Calculated properties

## zinc-blende GaSb (space group F-43m), interstitial Mn
r2SCAN+rVV10 results
remark: the guest may have taken a host atom's site; this charge state isn't settled
distance from the Mn atom to its nearest neighbour, Ga (charge -1): 2.43 Å